Calculated properties

- hydrogen-occupied oxygen vacancy (one H) in amorphous InGaZnO4, charge -1, H coordinated by Ga at 1.61 Å and Zn at 2.02 Å, nearest-neighbour O of H at 2.74 Å: r2SCAN (remark: a learned potential made the glass; this method's wavenumbers just missed their lab check) top harmonic frequency among the H vibrations 1714 cm-1, Bader charge of H -0.45 e